{"formula": "CHCHCHCHCCH2C* → CHCCHCHCCH2C* + H* on Ir(100)", "xc": "harmonic transition-state theory on rev-vdW-DF2", "remark": "this method missed its lab check on barriers", "log10 of the forward rate constant in s⁻¹ (200 °C)": 11.7, "log10 of the forward rate constant in s⁻¹ (300 °C)": 11.9, "log10 of the forward rate constant in s⁻¹ (400 °C)": 12.1, "log10 of the backward rate constant in s⁻¹ (300 °C, per site at unit coverages)": 5.7}
{"formula": "surface reaction SiHCl3* → SiCl3* + H* on CsCl-type RuSi (110), Ru/Si-terminated, carrying 12.3 O per nm² beforehand", "case": "0.97 nm² cell", "xc": "harmonic transition-state theory on RPBE//rev-vdW-DF2", "remark": "the surface itself rearranges; the layer rearranges into a lower form than its reference; the layer has a lower arrangement that the search missed; the barrier may be too high, as the path starts above the reactants' lowest state; counts from the reactant's rearranged layer; the top may be too high, as its layer is in a higher form than the reactant's; the search may have missed a lower arrangement of the layer; may include a further rebuilding of the surface; may be too fast, as any rise to the separated fragments isn't counted; the reactant is unbound in this method, so this means little", "log10 of the forward rate constant in s⁻¹ (200 °C)": -10.6, "log10 of the forward rate constant in s⁻¹ (300 °C)": -6.6, "log10 of the forward rate constant in s⁻¹ (400 °C)": -3.8}
{"formula": "reaction cyclo[CCHCHCHCH]* → cyclo[CCCHCHCH]* + H* on Si/Ti-terminated C54-TiSi2(131) (axes a < b < c)", "xc": "harmonic transition-state theory on r²SCAN+rVV10//rev-vdW-DF2", "remark": "the same calculation in rev-vdW-DF2 missed its lab check on barriers", "log10 of the forward rate constant in s⁻¹ (200 °C)": 4.9, "log10 of the forward rate constant in s⁻¹ (300 °C)": 6.4, "log10 of the forward rate constant in s⁻¹ (400 °C)": 7.4, "log10 of the backward rate constant in s⁻¹ (300 °C, per site at unit coverages)": 5.4}
{"formula": "elementary step Al(CH3)2Cl* → Al(CH3)Cl* + CH3* on RhAl(110) (Al/Rh termination) precovered with 3.0 CH2CHCH2 per nm²", "case": "1.01 nm² cell", "xc": "harmonic transition-state theory on r²SCAN+rVV10//rev-vdW-DF2", "remark": "the same calculation in rev-vdW-DF2 missed its lab check on clean surfaces' barriers; the barrier may be too high, as the path starts above the reactants' lowest state; may be too fast, as any rise to the separated fragments isn't counted", "log10 of the forward rate constant in s⁻¹ (200 °C)": 1.0, "log10 of the forward rate constant in s⁻¹ (300 °C)": 2.9, "log10 of the forward rate constant in s⁻¹ (400 °C)": 4.3, "log10 of the reaction probability per collision from the gas (300 °C, if the layer doesn't block it)": -1.0}